Within r²SCAN, Ca2Pt3Al in R-3m, #166 is found to have an average Ca Bader charge of 1.38 e, an average Pt Bader charge of -1.50 e and an average Al Bader charge of 1.75 e.
Within r²SCAN, YbNiAl2 in Cmcm is found to have a real part of the dielectric function at 633 nm of -2.1 and an ε″(633 nm) of 17.